| Compound | Symmetry | Theory | Energy above the convex hull [meV per atom] | E_coh [eV/atom] | Calculated density [g/cm3] |
|---|---|---|---|---|---|
| C18H18CoN4O6 | P-1 | r2SCAN+rVV10 | 161 | 5.06 | 1.69 |